Computed values

[harmonic transition-state theory on optB88-vdW//rev-vdW-DF2] SiHCH3* → CH3* + SiH* on Co/Si-terminated CoSi2(110) (remark: the same calculation in rev-vdW-DF2 missed its lab check on barriers): log10(k1/s⁻¹), forward step, T = 200 °C = 2.8, log10(k1/s⁻¹), forward step, T = 300 °C = 4.5, log10(k1/s⁻¹), forward step, T = 400 °C = 5.7, common logarithm of the rate constant of the back reaction in s⁻¹ per site, at 300 °C and unit coverages = 4.5
[harmonic transition-state theory on RPBE//rev-vdW-DF2] the reaction Hf(CH3O)(MeCp)2(CH3)* → Hf(cyclo[C(CH2)CHCHCHCH])(CH3O)(MeCp)(CH3)* + H* on Si-terminated HfSi(210) (axes b < c < a) (remark: the reactant is unbound in this method, so this means little): log10(k1/s⁻¹), forward step, T = 200 °C = 0.5, log10(k1/s⁻¹), forward step, T = 300 °C = 2.6, log10(k1/s⁻¹), forward step, T = 400 °C = 4.1
[harmonic transition-state theory on r2SCAN+rVV10//rev-vdW-DF2] dissociation of adsorbed AlBr2Cl into AlBrCl* and Br* on Al-terminated ZrAl3(110) (D0₂₃ structure) (remark: the same calculation in rev-vdW-DF2 missed its lab check on barriers): log10(k1/s⁻¹), forward step, T = 200 °C = 12.0, log10(k1/s⁻¹), forward step, T = 300 °C = 12.1, log10(k1/s⁻¹), forward step, T = 400 °C = 12.2, common logarithm of the rate constant of the back reaction in s⁻¹ per site, at 300 °C and unit coverages = 10.9, log10 of the reaction probability per gas-surface collision at 300 °C = 0.0
[harmonic transition-state theory on rev-vdW-DF2] the reaction Ti(N(CH3)2)3(Cp)* → Ti(N(CH3)2)3* + (Cp)* on N/Ti-terminated TiN(100) (remark: this method missed its lab check on barriers; the saddle is mainly another motion than the bond's breaking): log10(k1/s⁻¹), forward step, T = 200 °C = 7.8, log10(k1/s⁻¹), forward step, T = 300 °C = 8.8, log10(k1/s⁻¹), forward step, T = 400 °C = 9.5, common logarithm of the rate constant of the back reaction in s⁻¹ per site, at 300 °C and unit coverages = -5.3, log10 of the reaction probability per gas-surface collision at 300 °C = -4.8
[harmonic transition-state theory on rev-vdW-DF2] cyclo[CCCH2CH2CCCH2CH2]* → cyclo[CCCH2CH2CCCH2CH]* + H* on Ir(100) (remark: this method missed its lab check on barriers): log10(k1/s⁻¹), forward step, T = 200 °C = 6.0, log10(k1/s⁻¹), forward step, T = 300 °C = 7.3, log10(k1/s⁻¹), forward step, T = 400 °C = 8.2, common logarithm of the rate constant of the back reaction in s⁻¹ per site, at 300 °C and unit coverages = 4.6
[harmonic transition-state theory on rev-vdW-DF2] elementary step HCOOH* → HCOO* + H* on the Rh(111) surface precovered by 2.5 Me-amd nm⁻², 1.57 nm² cell, Me-amd: N,N'-dimethylacetamidinate (remark: this method missed its lab check on clean surfaces' barriers): log10(k1/s⁻¹), forward step, T = 200 °C = 9.3, log10(k1/s⁻¹), forward step, T = 300 °C = 9.7, log10(k1/s⁻¹), forward step, T = 400 °C = 10.1, common logarithm of the rate constant of the back reaction in s⁻¹ per site, at 300 °C and unit coverages = 5.7
[harmonic transition-state theory on rev-vdW-DF2] the reaction Si2Cl6* → 2 SiCl3* on Si-terminated Mo3Si(110) precovered with 3.0 CO per nm², 1.35 nm² cell (remark: this method missed its lab check on clean surfaces' barriers; DFT didn't follow the whole path; may be too fast, as any rise to the separated fragments isn't counted): log10(k1/s⁻¹), forward step, T = 200 °C = 6.9, log10(k1/s⁻¹), forward step, T = 300 °C = 7.9, log10(k1/s⁻¹), forward step, T = 400 °C = 8.5
[harmonic transition-state theory on optB88-vdW//rev-vdW-DF2] reaction Pt(CH3)3(Cp)* + H* → Pt(CH3)2(Cp)* + CH4* on Si-terminated PtSi(011) (axes b < a < c) precovered with 2.5 H per nm², simulation cell of 1.58 nm² in the surface plane (remark: the same calculation in rev-vdW-DF2 missed its lab check on clean surfaces' barriers; may be too fast, as any rise to the separated fragments isn't counted): lg(kf/s⁻¹) at 200 °C, site-normalised, unit coverages = 2.6, lg(kf/s⁻¹) at 300 °C, site-normalised, unit coverages = 4.3, lg(kf/s⁻¹) at 400 °C, site-normalised, unit coverages = 5.5
[harmonic transition-state theory on r2SCAN+rVV10//rev-vdW-DF2] the reaction cyclo[CH(SiCl2)CHCHCHCH]* → (Cp)* + SiCl2* on Si/Ti-terminated C54-TiSi2(131) (axes a < b < c) (remark: the same calculation in rev-vdW-DF2 missed its lab check on barriers): log10(k1/s⁻¹), forward step, T = 200 °C = 4.8, log10(k1/s⁻¹), forward step, T = 300 °C = 6.3, log10(k1/s⁻¹), forward step, T = 400 °C = 7.4, common logarithm of the rate constant of the back reaction in s⁻¹ per site, at 300 °C and unit coverages = -5.9
[harmonic transition-state theory on optB88-vdW//rev-vdW-DF2] the reaction cyclo[C(CHC)CCHCHCH]* → cyclo[C(CH)CCHCHCH]* + C* on Al-terminated Ni2Al3(10-11) (remark: the same calculation in rev-vdW-DF2 missed its lab check on barriers): log10(k1/s⁻¹), forward step, T = 200 °C = 2.0, log10(k1/s⁻¹), forward step, T = 300 °C = 3.9, log10(k1/s⁻¹), forward step, T = 400 °C = 5.3, common logarithm of the rate constant of the back reaction in s⁻¹ per site, at 300 °C and unit coverages = 1.6
[harmonic transition-state theory on r2SCAN+rVV10//rev-vdW-DF2] *Ni(PF3)4 → *Ni(PF3)3 + *PF3 on NiSi(111) (Ni/Si-terminated, Si precoverage 2.6 nm⁻²), simulation cell of 1.54 nm² in the surface plane (remark: the same calculation in rev-vdW-DF2 missed its lab check on clean surfaces' barriers; may be too fast, as any rise to the separated fragments isn't counted): log10(k1/s⁻¹), forward step, T = 200 °C = 0.9, log10(k1/s⁻¹), forward step, T = 300 °C = 3.0, log10(k1/s⁻¹), forward step, T = 400 °C = 4.5, log10 of the reaction probability per gas-surface collision at 300 °C = -8.9
[harmonic transition-state theory on RPBE//rev-vdW-DF2] reaction TiCpCl3* → TiCl3* + (Cp)* on Si/Ti-terminated Ti5Si3(0001) (remark: the program warned about an electronic state; it probably has a faster way to split; the saddle is mainly another motion than the bond's breaking): log10(k1/s⁻¹), forward step, T = 200 °C = -1.7, log10(k1/s⁻¹), forward step, T = 300 °C = 1.0, log10(k1/s⁻¹), forward step, T = 400 °C = 2.9, common logarithm of the rate constant of the back reaction in s⁻¹ per site, at 300 °C and unit coverages = -11.2, log10 of the reaction probability per gas-surface collision at 300 °C = -8.9
[harmonic transition-state theory on RPBE//rev-vdW-DF2] Si3H8* dissociation into SiH3SiHSiH3* and H* on the Si-terminated (112) surface of tetragonal WSi2 with 14.5 preadsorbed F atoms per nm², simulation cell of 1.24 nm² in the surface plane (remark: the surface itself rearranges; the layer rearranges into a lower form than its reference; the layer has a lower arrangement that the search missed; counts from the reactant's rearranged layer; the top may be too high, as its layer is in a higher form than the reactant's; may include a further rebuilding of the surface; the reactant is unbound in this method, so this means little): log10(k1/s⁻¹), forward step, T = 200 °C = -3.4, log10(k1/s⁻¹), forward step, T = 300 °C = -0.8, log10(k1/s⁻¹), forward step, T = 400 °C = 1.1
[harmonic transition-state theory on optB88-vdW//rev-vdW-DF2] H loss from N(CH3)2* to give CH3NCH2* and H* on the Si-terminated (10-12) facet of NbSi2 already carrying 5.9 N adatoms per nm², simulation cell of 1.53 nm² in the surface plane (remark: the same calculation in rev-vdW-DF2 missed its lab check on clean surfaces' barriers; the surface itself rearranges; the layer has a lower arrangement that the search missed; the barrier may be too low, as DFT didn't follow the whole path): log10(k1/s⁻¹), forward step, T = 200 °C = 1.7, log10(k1/s⁻¹), forward step, T = 300 °C = 3.8, log10(k1/s⁻¹), forward step, T = 400 °C = 5.3
[harmonic transition-state theory on rev-vdW-DF2] step NH3* → NH2* + H* on p-cymene-precovered Ru(10-15) (0.6 p-cymene/nm²), 1.69 nm² cell, cymene: p-cymene (remark: this method missed its lab check on clean surfaces' barriers; the barrier may be too high, as the path starts above the reactants' lowest state; the search may have missed a lower arrangement of the layer): log10(k1/s⁻¹), forward step, T = 200 °C = 5.1, log10(k1/s⁻¹), forward step, T = 300 °C = 6.4, log10(k1/s⁻¹), forward step, T = 400 °C = 7.3, common logarithm of the rate constant of the back reaction in s⁻¹ per site, at 300 °C and unit coverages = -0.9
[harmonic transition-state theory on RPBE//rev-vdW-DF2] the reaction Si2Cl6* → 2 SiCl3* on Ni-terminated δ-Ni2Si(100) (axes b < a < c) precovered with 3.8 Cl per nm², 1.05 nm² cell (remark: the layer rearranges into a higher form than its reference, and a lower one may exist; the barrier may be too high, as the path starts above the reactants' lowest state; the surface itself rearranges; only an estimate, as no saddle converged; may be too fast, as any rise to the separated fragments isn't counted; the reactant is unbound in this method, so this means little): log10(k1/s⁻¹), forward step, T = 200 °C = -1.2, log10(k1/s⁻¹), forward step, T = 300 °C = 1.1, log10(k1/s⁻¹), forward step, T = 400 °C = 2.7